Calculated properties

HSE06 on r2SCAN geometries gives Sn-doped MgZnO₂ (Pmc2₁), 12.5% Sn_Zn, 2.6×10²¹ cm⁻³ (ordered alloy, neutral dopants in a periodic supercell, undoped r2SCAN lattice parameters, without SOC) (remark: not checked against measurements; the host is distorted throughout the cell) a doped-to-undoped conduction band velocity ratio at the filling level for one electron per dopant, corrected for supercell band folding of 0.75, a retained spectral weight (unfolded conduction band, at the level for 1 electron/dopant) of 74 %, a Sn character of the CB (at EF for 1 e⁻ per dopant) of 11 % and a projected weight of the undoped conduction band on the atom to be replaced, at the level one electron per dopant would reach of 3.9 %.

rev-vdW-DF2//r2SCAN+rVV10 predicts that the etch reaction ScF3(s) + PEt3(g) → ScF3(PEt3)(g) of solid ScF₃ (space group Pm-3m) (remark: only r2SCAN+rVV10 has a lab check's verdict) has an energy of the overall reaction per atom removed of 1.89 eV.

BEEF-vdW on rev-vdW-DF2 geometries gives an ordered monolayer of the amine C8H19N (R-NH2 → RNH2*, R = octyl) on unfunctionalized MgO(100) (1-molecule cell, 3.79 molecules/nm²) (remark: not checked against measurements) a grafting energy per molecule from the vapour onto the ungrafted surface (favourable when negative) of -0.92 eV.

LAK with a full core hole on r2SCAN geometries gives an O atom (neighbours Ga at 1.83 Å (which has 4 O), Ga at 1.84 Å (4 O), In at 2.33 Å (4 O); 3.62 Å from the defect) at an O vacancy (charge 0; the missing O was bonded to 1 In, 1 Ga and 1 Zn; nearest metals Zn at 1.5 Å, In at 1.6 Å, Ga at 2.6 Å, Ga at 3.3 Å and In at 3.7 Å) in amorphous InGaZnO₄ cooled from the melt at 3 K/ps (broadened by 1 eV, energy scale aligned to the experimental peak of ZnO) (remark: such values missed their lab check; a learned potential made the glass) an O K-edge absorption onset at a cross section of 0.25 Mb of 532.13 eV, a centre of gravity of the oxygen K-edge X-ray absorption spectrum over 528–548 eV of 538.74 eV, a photon energy of the 1st of 3 absorption maxima at the oxygen K edge of 534.8 eV, an energy position of oxygen K-edge XANES peak 2 of 3 of 537.7 eV and an energy of the 3rd of 3 absorption maxima at the oxygen K edge of 543.2 eV.

r2SCAN predicts that a Zn atom (bonded to 3 O and 1 H; to 4 O without the defect; 1.69 Å from the defect) at an O vacancy holding one H (charge +1; as H on metal; the missing O was bonded to 1 Ga and 3 Zn; nearest metals Zn at 1.8 Å, Zn at 1.8 Å, Zn at 2.7 Å, Zn at 2.9 Å and Ga at 2.9 Å) in amorphous In-Ga-Zn oxide (In:Ga:Zn = 1:3:6) (remark: not checked against measurements; a learned potential made the glass; includes a lasting rearrangement of the glass; without the cell's charged background, about 0.2 eV higher per unit of positive charge; with the core hole its sign may differ) has an initial-state zinc 1s core-electron binding energy minus its mean value in the film without defects of 0.53 eV and an initial-state zinc 1s core-electron binding energy minus that of the same atom without the defect of 0.25 eV.

r2SCAN predicts that the (101̄0) face of CdSe (space group P6₃mc, no. 186) (wurtzite-type slab 18.8 Å thick, 1×1 in-plane cell, positions relaxed, sliced where the plane spacing is 2.50 Å, top and bottom each ending in Cd and Se, values for Se 1.49 Å under the highest surface atom) has a z − z_bulk (z along the outward surface normal) of -0.02 Å, an in-plane shift Δr∥ from the bulk lattice site of 0.02 Å, a Bader effective charge Q of -0.79 e and a nearest Se–Cd separation of 2.617 Å.

ωB97X-D3(BJ) predicts that the gas-phase protolysis Ga(CH3)3 + (CH3)3CNH2 → Ga((CH3)3CNH)(CH3)2 + CH4 has a Ga-N distance (new bond, first product) of 1.83 Å, a MBO(Ga–N) for the new bond in the first product of 1.18, a Hirshfeld partial charge on the Ga atom of the first product of 0.50 e, a new H–C bond length in the second product of 1.10 Å and a H–C Mayer bond order in the second product (new bond) of 1.00.

r2SCAN+rVV10 gives Re single atom on defective free-standing 1H-MoTe₂ monolayer with one missing Mo atom (remark: not checked against measurements; leaving the opening costs more) a through-plane migration barrier across the sheet from the deepest site of 6.34 eV.

harmonic transition-state theory on r2SCAN+rVV10//rev-vdW-DF2 predicts that the reaction (CH3)2NNH2* → N(CH3)2* + NH2* on Ru(0001) precovered with 2.9 tmm per nm² (1.02 nm² cell, tmm: trimethylenemethane) (remark: the same calculation in rev-vdW-DF2 missed its lab check on clean surfaces' barriers; any barrier to entering the layer is left out; may be too fast, as any rise to the separated fragments isn't counted) has a decadic logarithm of the reactive sticking coefficient at 300 °C in the absence of blocking by the layer of -3.1.

r2SCAN ΔSCF on r2SCAN+rVV10 geometries gives a C atom (in a molecule with no bond to the surface; bonded to N and 3 C) of intact adsorbed tBuNH2 on amorphous SiO2 with 4.1 OH per nm² (coverage 0.69 per nm²) (remark: its lab check passed, but had no case like this; one small patch, and a learned potential made the glass; the surface is metastable, as it has a lower form; at best metastable, as a reacted form is lower) a C 1s binding energy (referenced to the vacuum level of the adsorbate-free surface, calibrated to one measured line) of 291.45 eV.

DD-PBE0 on HSE06 geometries predicts that a nearest-neighbor Al_{Hf}–Ta_{Hf} pair in ferroelectric orthorhombic HfO₂ (charge -1, spin 1/2, about C1 symmetry, nucleus: Hf with 7 O at 2.02 to 2.28 Å, 3.42 Å from the atom with the most spin) (remark: hardly checked against measurements for such a metal; the electron may be partly the host's own; the isotropic part lacks core polarization) has an isotropic hyperfine coupling constant of ¹⁷⁷Hf of 13.1 MHz and an axial part (A∥ − A_iso)/2 of the ¹⁷⁷Hf hyperfine tensor of 0.37 MHz.

r2SCAN predicts that a Si dangling bond (backed by two Si and one Ge) with added H near the interface of nitrided SiO2 on Si0.75Ge0.25(110) strained to Si (0.7 Å into the Si0.75Ge0.25 from interface 1) (remark: one site in one model; shallow levels aren't counted; a lower structure may be missing) has a stable charge state q for EF anywhere in the Si₀.₇₅Ge₀.₂₅ band gap of 0.00 e.

r2SCAN+rVV10 predicts that the reaction O-H* + TiCl4 → O-TiCl3* + HCl (first ligand exchange) on TiN(111) with a complete O layer at the next N layer's sites and H on 1/3 of the O (A = 0.93 nm² per surface cell) (remark: not checked against measurements) has an energy of adsorption before reaction, with negative values for bound states of -0.91 eV, a reaction energy at the most stable site found, from separated reactants to separated products of -0.53 eV and a reaction energy ΔE, separated reactants → adsorbed products (before desorption) of -0.68 eV.

HSE06 on r2SCAN geometries gives an In atom (neighbours O at 2.08, 2.12, 2.12, 2.14, 2.21 and 2.54 Å; nearest metal Zn at 3.20 Å; 4.69 Å from the defect) at an O vacancy holding one H (charge 0; as H on metal; the missing O was bonded to 2 In and 1 Zn; nearest metals In at 2.1 Å, In at 2.2 Å, Zn at 2.8 Å, In at 3.5 Å and Zn at 3.7 Å) in amorphous In-Zn-O with In:Zn = 2:1 (remark: not checked against measurements; a learned potential made the glass; it may ionize in a larger cell; this method's Ga and In couplings were 30 to 70% too small in two measured radicals; the isotropic part lacks core polarization; this form is never the stable one in HSE06) an isotropic ¹¹⁵In HFCC of 63.2 MHz, a principal ¹¹⁵In hyperfine coupling constant of least magnitude of 61.5 MHz, a ¹¹⁵In hyperfine interaction along the principal axis of second-strongest coupling of 61.7 MHz and a ¹¹⁵In A-tensor principal value (largest by absolute value) of 66.2 MHz.

r2SCAN gives the Σ9 (114)[1-10] symmetric tilt grain boundary in fcc Cu (pulled along its normal at 0 K with the lateral lattice held, 54-site bicrystal 2.5 Å across at its narrowest with boundaries 12 Å apart, 450 eV cutoff, strain counted from the clean bicrystal's length) (remark: a lower structure of the boundary may exist; the cell's two boundaries interact; a rearranged structure's, as its atoms slid first) a distance between the Cu–Cu neighbours stretched most by the load at the highest stress of 3.99 Å, a radius of the largest void, to the nearest nucleus, at the highest stress of 2.1 Å and a largest lateral relative displacement of neighbouring atom pairs at maximum stress of 1.0 Å.

r2SCAN on HSE06 geometries gives Pt on Si's site in 3C-SiC (space group F-43m) (3C polytype, charge 0, spin 1, about Cs symmetry, nucleus: C with 4 Si at 1.88 to 1.89 Å, 4.76 Å from the atom with the most spin, mean of 4 alike, the higher in isotropic coupling's size of 2 such) (remark: the ground state is unsure; in a test radical the isotropic part was over 25% off the all-electron value) a carbon-13 contact hyperfine coupling of 6.37 MHz and an anisotropic ¹³C HFC A_aniso (A∥ = A_iso + 2A_aniso) of 0.80 MHz.

HSE06 on r2SCAN geometries predicts that a Zn atom (bonded to 4 O; 2.17 Å from the defect) at an O vacancy holding one H (charge +1; as H on metal; the missing O was bonded to 4 Zn; nearest metals Zn at 1.9 Å, Zn at 2.0 Å, Zn at 2.2 Å, Zn at 2.3 Å and Zn at 2.7 Å) in amorphous In-Zn oxide (In:Zn = 1:5) (remark: such values missed their lab check; a learned potential made the glass; the sign means little, as η is near 1) has a ⁶⁷Zn quadrupole coupling C_Q (eQV_zz/h) of -15.2 MHz.

rev-vdW-DF2 gives TaBr₅ adsorbed on the Si-terminated TaSi₂(101̄2) surface pre-covered by 7.9 Cl nm⁻² (in-plane cell area 1.53 nm²) (remark: the surface itself rearranges; the layer rearranges into a lower form than its reference; may include a further rebuilding of the surface) a largest Ta-Br bond length inside the adsorbate of 2.49 Å.

PBEsol ΔSCF on r2SCAN+rVV10 geometries gives a surface O atom (bonded to 2 Zn, and to Cl of the adsorbate; level with the adsorbate-free surface's top heavy atom) beside reacted ClF3 (split into ClF2 (on O and Zn) and F (on Zn)) on pristine wurtzite ZnO(101̄0) (θ = 0.75 nm⁻²) (remark: its lab check passed, but had no case like this; other products may be lower; less sure, as electrons probably drifted into a level that the hole pulls down) an O 1s binding energy (referenced to the vacuum level of the adsorbate-free surface, calibrated to one measured line) of 538.43 eV and an O 1s core-level shift with respect to the substrate line of 2.82 eV.

r2SCAN+rVV10 + transition-state theory with a kT/h prefactor gives a Ge dangling bond (backed by three O) near the interface of GeO2 on Ge(001) (3.7 Å into the amorphous GeO2 from interface 2, total charge 0, reaction: Ge• + HF → Ge-F + H) (remark: one path at one site in one model; not checked against measurements) a log10 of the zero-point-energy-corrected forward reaction frequency in Hz (s⁻¹) at 125 °C of -5.6, a log10 of the zero-point-energy-corrected forward reaction frequency in Hz (s⁻¹) at 400 °C of 2.2, a log10 of the backward rate constant in s⁻¹, including ZPE correction, at 125 °C of 7.8 and a log10 of the backward rate constant in s⁻¹, including ZPE correction, at 400 °C of 10.1.

HSE06 ΔSCF gives an added Ti atom (bonded to 6 O at 1.79 to 2.22 Å; 2.4 Å into the amorphous InGa3Zn2O8 from the interface) at Ti on Ga's site with added H (charge +2; 2.7 Å into the amorphous InGa3Zn2O8 from the interface) in a stack of amorphous HfO2 on amorphous InGa3Zn2O8 (remark: atoms' shifts narrowly missed their lab check; one small model of the interface; includes a wider rearrangement of the stack) a Ti 2p3/2 core level to amorphous InGa₃Zn₂O₈ VBM energy separation (calibrated to one measured peak) of 455.55 eV.

r2SCAN predicts that an In atom (bonded to 5 O; to 6 O without the defect; 2.23 Å from the defect) at an O vacancy (charge +2; the missing O was bonded to 2 In and 2 Ga; nearest metals In at 2.1 Å, Ga at 2.2 Å, In at 2.2 Å, Ga at 2.5 Å and Ga at 3.7 Å) in amorphous In-Ga-O with In:Ga = 2:1 (remark: not checked against measurements; a learned potential made the glass; without the cell's charged background, about 0.2 eV higher per unit of positive charge; with the core hole its sign may differ) has an initial-state indium 1s core-electron binding energy minus its mean value in the film without defects of 0.50 eV and an initial-state indium 1s core-electron binding energy minus that of the same atom without the defect of 0.67 eV.

HSE06 gives Ti_W in free-standing monolayer 2H-WS₂ under 2% biaxial compressive strain (remark: the spin is unsure; such sites, shapes and spins missed their lab check) a net spin polarization N_↑ − N_↓ in the +1 charge state of 3 μB and a net spin polarization N_↑ − N_↓ in the 0 charge state of 2 μB.

optB88-vdW on rev-vdW-DF2 geometries predicts that an ordered monolayer of the phosphonic acid C12H27O3P (R-PO(OH)2 → RPO3H* + H*, R = dodecyl, H* on a surface anion) on clean monoclinic ZrO₂(001) (1-molecule cell, 3.73 molecules/nm²) (remark: this kind of calculation missed its lab check; such changes were mostly too negative; the surface may rebuild to a lower form; includes a rearrangement of the surface) has a vacuum level shift ΔE_vac on coating, excluding band bending of -1.28 eV.

binary-encounter-Bethe (BEB) theory on G0W0 levels//ωB97X-D3(BJ) predicts that gaseous c-C3F6 (name: hexafluorocyclopropane) (remark: not checked against measurements) has an electron energy at the ionization cross section maximum of 116 eV.

rev-vdW-DF2//r2SCAN+rVV10 predicts that SiH2I2 adsorbed on bare In0.5Ga0.5As(110) (coverage 0.69 per nm², reacted: split into SiH2I (on As) and I (on In), 1 I-Si bond opened) (remark: the same calculation in r2SCAN+rVV10 missed its lab check; the alloy is an ordered stand-in; other products may be lower) has a reactive adsorption energy from the gas (negative if exothermic) of -1.57 eV.

PBEsol gives a (001) superlattice of rock-salt MgO and ZnO (1 and 1 cation planes in turn, stress-free, space group P4/mmm, pseudocubic axes a ≤ b) (remark: not checked against measurements) a cell parameter a of 4.244 Å, a unit-cell dimension b of 4.244 Å, a c of 4.235 Å and a cell volume per formula unit of 19.07 Å³.

PBE0-D3(BJ)/SMD//B3LYP-D4 with 12 explicit outer waters gives the aqueous half-reaction [TiOCl3(H2O)2]⁻ + e⁻ ⇌ [TiCl3(OH)2(H2O)]²⁻ (remark: the method's mean absolute error on like measurements is 0.19 V) an E°_red (vs. SHE) of -0.27 V.

RPBE on rescaled rev-vdW-DF2 geometries gives subsurface interstitial C in the ferromagnetic Co(0001) slab (areal carbon concentration 2.1 nm⁻², lowest-energy configuration with the atom in the first 2.15 Å below the surface) (remark: the same calculation in rev-vdW-DF2 missed its lab check on pure metals) a ΔE_abs of C vs. gas-phase CH₄ − 2 H₂ (negative = exothermic) of 2.37 eV and an energy with respect to surface-adsorbed C of 0.10 eV.

LC-ωPBE-D3(BJ)/SMD//B3LYP-D4 predicts that the aqueous cleavage of the Si-O bond of Si(OH)3-OC(O)CH3 (a cluster model of deposited SiO2) by water (3 further explicit waters, in pure water, associative path) (remark: this method missed its lab check; rough, as its top isn't a saddle) has an overall free-energy barrier ΔG‡ (25 °C, largest climb from the reactants or any earlier minimum) of 43.5 kJ/mol and a log10 of the Eyring rate constant per bond (s⁻¹) in pure water at 25 °C of 5.2.

LDA gives Ca- and Ta-codoped o-ZrO₂ (Pca2₁), Ca at 6.25% and Ta at 12.5% of the cation sublattice (cell and ions relaxed to zero stress, single Zr₂₆Ta₄Ca₂O₆₄ SQS cell) a tr(ε^S)/3 (static, relative) of 25.9, a low-frequency dielectric constant along [100], the long axis, at constant strain of 22.0, an ε22(0), electronic plus ionic, at fixed strain of 29.4 and a κ along the polar axis c (static, fixed strain) of 26.3.

HSE06 predicts that Ni_{Ti} in anatase TiO₂ (charge +1, spin 1/2, about Cs symmetry, nucleus: O with 1 Ni at 1.84 Å and 2 Ti at 2.17 to 2.39 Å, with the most spin) (remark: a lower, rearranged state exists) has a principal component of A(¹⁷O) with the smallest absolute value of 66.4 MHz, a ¹⁷O principal hyperfine coupling constant (middle by magnitude) of 83.0 MHz, a ¹⁷O principal hyperfine coupling constant (largest in magnitude) of -325 MHz and a core-polarization contribution to the ¹⁷O isotropic hyperfine coupling constant of 121 MHz.